| compound | symmetry | case | theory | remark | result |
|---|---|---|---|---|---|
| RuTi | Pm-3m | Na migration by the vacancy mechanism, on Ti's site, paired with a vacancy of Ti, rich limits set by the pure elements or spontaneous vacancies, ignoring other compounds | RPBE on r2SCAN geometries | the same calculation in r2SCAN missed its lab check; may not be converged with the cell's size; an upper bound; diffusion in real samples may be far faster | activation energy of diffusion with equilibrium vacancies (Ru-rich) 4.61 eV; activation energy of diffusion with equilibrium vacancies (Ti-rich) 6.09 eV |
| interstitial F in amorphous InGaZnO4 of low density (4.75 g/cm³) | - | at a site where it rests at charge -1 as a fluoride ion, with F bonded to Zn at 1.96 Å, Zn at 2.29 Å, Fermi level at the conduction band minimum, against ½F2 | HSE06 | a learned potential made the glass; not checked against measurements; one site in one model | formation energy (charge -1) -3.63 eV |
| 4H-carborundum | P6_3mc | substitutional As on the Si site next to substitutional Mg on the Si site, 4H polytype, charge 0, spin 1/2, on the quasi-cubic site of Si and the quasi-cubic site of Si, about C1 symmetry, nucleus: C with 4 Si at 1.88 to 1.90 Å, 2.87 Å from the atom with the most spin, the lower in isotropic coupling's size of 2 such | DD-PBE0 on HSE06 geometries | - | isotropic ¹³C hyperfine coupling a 14.6 MHz; axial ¹³C hyperfine coupling b (A∥ = a + 2b) 6.86 MHz; net spin on the atom (in its Voronoi cell) 0.062 electrons |
| elementary step SiI3* → SiI2* + I* on the Si-terminated (210) surface of HfSi (cell with b < c < a) | - | - | RPBE//rev-vdW-DF2 | not checked against measurements; an adsorbate has partly split | reaction energy (each species adsorbed separately) -0.51 eV |
| prereaction complex for the ligand exchange RhCl(CO)2(g) + GeH4(g) → RhH(CO)2(g) + GeH3Cl(g) | - | S = 0 | r2SCAN-D4//ωB97X-D3(BJ) | not checked against measurements | enthalpy at 298 K relative to the separated reactants -70.0 kJ/mol |
| gaseous HfMeCl2 | - | name: dichloro(methyl)hafnium | binary-encounter-Bethe (BEB) theory on G0W0 levels//ωB97X-D3(BJ) | not checked against measurements | peak total electron-impact ionization cross section 15.0 Å²; electron energy at the peak of the ionization cross section 66 eV |
| reaction MoOF4 + CH3CH(CH3)OH → MoO(CH3CH(CH3)O)F3 + HF in the gas phase | - | - | ωB97X-D3(BJ) | - | Mo-F distance (reacting bond in the first reactant) 1.84 Å; Mo-F Mayer bond order (reacting bond in the first reactant) 0.90; Hirshfeld charge on the Mo in the first reactant 1.13 e; H-O distance (reacting bond in the second reactant) 0.96 Å; H-O Mayer bond order (reacting bond in the second reactant) 0.98 |
| Ti5Si3 | P63/mcm | jump of one host Si atom into a neighboring Si vacancy, 3.97 Å jump with fractional vector 0.39, 0.61, 0 | PBEsol | not checked against measurements; not relaxed in its magnetic state; another atom leaves its site on the way | energy barrier 5.23 eV |
| alpha-quartz silicon dioxide | P3_221 | substitutional Ag on the Si site, spin-polarized, total moment 1 μB at charge state -2 and 0 μB at charge state -3, not the lowest-energy structure but a metastable one at charge state -2 | HSE06 | an unsure charge correction; one vibration describes it poorly; such values missed their lab check | Huang Rhys factor (charge -2, from the geometry of charge -3) 85; effective phonon energy (charge -2, along the -2/-3 configuration coordinate) 15 meV; Huang Rhys factor (charge -3, from the geometry of charge -2) 45; effective phonon energy (charge -3, along the -2/-3 configuration coordinate) 25 meV; emission width at 0 K (hole capture at charge -3) 0.51 eV |
| gaseous methylsilane (SiH3Me) | - | C atom (bonded to 3 H and Si), isolated gas-phase molecule | all-electron r2SCAN ΔSCF on r2SCAN+rVV10 geometries | - | core-level C 1s binding-energy shift (relative to C bonded to 4 H in gaseous CH4) -0.43 eV |
| I-exchanged Si(110):H (one H per top Si atom) with 0.8 H per nm² converted to I | - | lateral cell area of 1.25 nm² | r2SCAN+rVV10 | this method missed its lab check on level shifts | shift of the vacuum level from the unmodified surface (against the potential deep in the slab) 0.17 eV |
| GaAlAs2 (P-4m2) with Zn on 12.5% of the Al sites (1.4×10²¹ cm⁻³) | - | ordered alloy, periodic array of neutral dopants, at the undoped r2SCAN lattice, no spin-orbit coupling | r²SCAN | not checked against measurements | dopant scattering potential for holes (rms matrix element times cell volume, between states 0.78 Å⁻¹ apart and 0.23 eV from the band edge) 78 eV Å³ |
| niobium diboride (NbB2) | P6/mmm | O diffusing interstitially, along the fastest diffusion direction, in the (001) plane | r2SCAN + harmonic transition-state theory | not checked against measurements; the real crystal is probably full of vacancies, unlike this ideal one; most of the impurity would be trapped at vacancies, so a measured diffusivity would be lower | log10 of the diffusivity in m²/s (100 °C) -19.8; log10 of the diffusivity in m²/s (400 °C) -14.0; log10 of the diffusivity in m²/s (800 °C) -11.4; activation energy of diffusion (Arrhenius slope at 400 °C) 0.96 eV; log10 of the diffusion prefactor D0 in m²/s (400 °C) -6.9 |
| [Co(C6H8N3O2)(H2O)3]⁺ cation in water | - | octahedral, quartet, ligand bound by 1 amine N, 1 carboxyl O and 1 ring N, protonated at ring N; ligand, in any protonation state: L-histidinate | ωB97M-V/SMD//B3LYP-D4 with no outer waters | - | Wiberg bond order from Co to the ligand's carboxyl O 0.19; Wiberg bond order from Co to the ligand's ring N 0.22; Wiberg bond order from Co to the ligand's amine N 0.20; lowest Wiberg bond order from Co to water 0.13; highest Wiberg bond order from Co to water 0.15 |
| Re_6 cluster on the clean m-HfO2(-111) surface | - | adsorbed without reacting with the surface | r2SCAN+rVV10 | this method missed its lab check; the flat form isn't level | energy of the heaped or upright form less the flat-lying form -1.77 eV |
| polar orthorhombic ZrO2 (space group Pca2_1) with 12.5% of the cations replaced by Sc and 6.25% by Mo | - | zero pressure, single Zr26Sc4Mo2O64 SQS realization, uniform (no nucleation or domain walls) switching through the tetragonal phase | LDA | not checked against measurements | switching barrier 23.9 meV per formula unit; energy of the reversed state relative to the start, with the dopants left in place 0.7 meV per formula unit; spontaneous polarization (half the charge switched along c) 53.6 μC/cm² |
| monoclinic zirconium oxide | - | N at an interstitial site, spin magnetic moments of 1 and 0 μB in charge states +2 and +1, respectively | DD-r2SCAN | the host also self-traps holes; such barriers missed their lab check, and real ones can be far lower | classical capture barrier from the configuration-coordinate curves (hole capture at charge +1) 0.12 eV; Marcus capture barrier (hole capture at charge +1) 0.04 eV |
| O-precovered Ru(0001) (0.25 ML, hcp sites, 2×2) | - | C atom (bonded to 3 H and Si; one of 3 alike) of intact adsorbed SiMe3(OH), adsorbed at an areal density of 0.99/nm² | r2SCAN ΔSCF on r2SCAN+rVV10 geometries | not checked against measurements | initial-state part of the C 1s shift (relative to C bonded to 3 H and Si in gaseous SiMe3(OH), after adding the adsorbate-free surface's work function) 1.06 eV |
| Sc_Si defect 4.2 Å beneath the Si-terminated MnP-type RhSi(011) surface | - | b < a < c setting | BEEF-vdW on rescaled rev-vdW-DF2 geometries | the same calculation in rev-vdW-DF2 missed its lab check on pure metals | substitution energy (Sc taken from solid Sc, Si returned to solid Si) 0.93 eV |
| gas-phase abstraction Ta((CH3)3CN)(N(CH3)2)3 + OH → Ta((CH3)3CN)(CH3NCH2)(N(CH3)2)2 + H2O | - | - | r2SCAN-D4//ωB97X-D3(BJ) | the same calculation in ωB97M-V missed its lab check on transition metals' reaction enthalpies | reaction enthalpy at 298 K -122.3 kJ/mol |
| MgO(100) (clean surface) | - | surface Mg atom (bonded to 4 O, and to O of the adsorbate; level with the adsorbate-free surface's top heavy atom; one of 3 alike) beside intact adsorbed Mo(CO)6, adsorbed at an areal density of 0.71/nm² | HSE06 ΔSCF on r2SCAN+rVV10 geometries | its lab check passed, but had no case like this; a bond of the surface opens | core-level Mg 2p3/2 binding-energy shift (relative to the substrate's own line) 0.99 eV |
| the reaction AlCl3F* → AlCl2F* + Cl* on Al-terminated D023-ZrAl3(110) | - | - | harmonic transition-state theory on optB88-vdW//rev-vdW-DF2 | the same calculation in rev-vdW-DF2 missed its lab check on barriers; no saddle, as the path falls straight to the products | log10 of the forward rate constant in s⁻¹ (200 °C) 13.0; log10 of the forward rate constant in s⁻¹ (300 °C) 13.1; log10 of the forward rate constant in s⁻¹ (400 °C) 13.1; log10 of the backward rate constant in s⁻¹ (300 °C, per site at unit coverages) 8.7 |
| hydroxylated In2O3 (bixbyite) (111), 3.4 bridging OH/nm^2 | - | reaction O-H* + SnBr4 → O-SnBr3* + HBr (first ligand exchange), 1.78 nm² slab cell | r2SCAN+rVV10 | this method missed its lab check on barriers; a lower path may exist; the saddle may be that of another motion | activation barrier (from an intermediate) 1.86 eV; transition-state energy (relative to the separated reactants) -0.53 eV; reverse barrier (from an intermediate) 1.06 eV; overall barrier (largest rise from any state to a later one, desorption included) 2.29 eV |
| gaseous Cu(MeCp)2 | - | name: bis(methylcyclopentadienyl)copper | G0W0@ωB97X-D3(BJ)//ωB97X-D3(BJ) | not checked against measurements | binding energy of occupied level 19 (counted from the highest, with levels of like energy grouped) 12.6 eV; binding energy of occupied level 20 (counted from the highest, with levels of like energy grouped) 12.6 eV; binding energy of occupied level 21 (counted from the highest, with levels of like energy grouped) 13.1 eV; binding energy of occupied level 22 (counted from the highest, with levels of like energy grouped) 13.1 eV; binding energy of occupied level 23 (counted from the highest, with levels of like energy grouped) 13.1 eV; binding energy of occupied level 24 (counted from the highest, with levels of like energy grouped) 13.1 eV |
| bare Mo(110) | - | C atom (in C10H24N3W; bonded to 3 H and C; one of 6 alike) of reacted W(NtBu)2(NMe2)2 (split into C10H24N3W (on Mo) and C2H6N (on Mo)), coverage 0.65 per nm² | r2SCAN ΔSCF on r2SCAN+rVV10 geometries | its lab check passed, but had no case like this; other products may be lower; the hole is probably overscreened in this small cell; a charge-transfer final state, so the main line may lie higher | core-level C 1s binding energy (from the Fermi level, calibrated to one measured line) 285.42 eV |
| gas-phase ion-pair formation e⁻ + MoMeCl5 → MoMeCl4⁺ (rearranged) + Cl⁻ + e⁻ | - | - | CCSD(T)//ωB97X-D3(BJ) | not checked against measurements; some of this molecule's thresholds have a large triples correction | thermochemical threshold energy at 0 K 6.04 eV |
| Ge(100)-(2×1):Cl (one Cl per dimer atom) with 18.8 O per nm² adsorbed | - | lateral cell area of 1.28 nm² | HSE06//r2SCAN+rVV10 | a rebuilt layer, which a real surface needn't reach; r2SCAN+rVV10 missed its lab check on level shifts | shift of the vacuum level from the unmodified surface (against the potential deep in the slab) -0.21 eV |
| (NH2 + H)/AlN(10-10) at full coverage (one NH2 atop each surface Al, one H atop each surface N) | - | band of the N-H stretch of weakly hydrogen-bonded NH bonded to Al and Hf (one mode per cell) at the reacting site after the step N-H* + Hf(NEtMe)4 → N-Hf(NEtMe)3* + HNEtMe, lateral cell size 0.9 nm² | PBEsol | the product may have lower forms | harmonic wavenumber 3295 cm-1 |
| N-decorated O vacancy near the SiO2/Si(001) interface in model 3 | - | distance from interface 1 into the amorphous SiO2: 1.8 Å | HSE06 | one site in one model; its depth differs with its charge | net spin moment (charge state +1) 0.00 μB; length of the N atom's shortest bond, to Si (charge state +1) 1.703 Å; intrinsic atomic orbital (IAO) charge of the N atom (charge state +1) -1.08 e |
| the gas-phase dissociative electron attachment e⁻ + SbCl2(NEt2) → SbCl(NEt2)⁻ + Cl | - | - | r2SCAN-D4//ωB97X-D3(BJ) | not checked against measurements | thermochemical threshold energy at 0 K 2.07 eV |
| atomic nitrogen incorporated interstitially just below the Si-terminated (021) facet of ZrSi2 | - | axes c < a < b, the most weakly bound atom of an adsorbed layer of 9.8 N atoms/nm² (6 per cell), with the others left on the surface, most stable site 2.58 to 5.16 Å deep | BEEF-vdW on rescaled rev-vdW-DF2 geometries | the same calculation in rev-vdW-DF2 missed its lab check on pure metals; the layer reconstructs the surface, and other reconstructions may be lower | energy relative to N on the surface 2.06 eV |
| rhenium-doped R3m InGaZnO4 with a dopant concentration of 1.4×10²¹ cm⁻³ (11.1% of the gallium sites) | - | Ga, Zn in separate layers, ordered array of neutral dopants, undoped-host r2SCAN cell, site point group Cs | r²SCAN | not checked against measurements; another form is close in energy, and other methods may prefer it | magnetic moment per dopant 4 μB; mean linear lattice strain if the cell were freed 0.345 %; lattice strain along c if the cell were freed 0.067 %; lattice strain perpendicular to c if the cell were freed 0.484 %; linear lattice strain per dopant density 2.53 Å³; computed change in the band gap from the dopants' lattice strain alone -0.033 eV |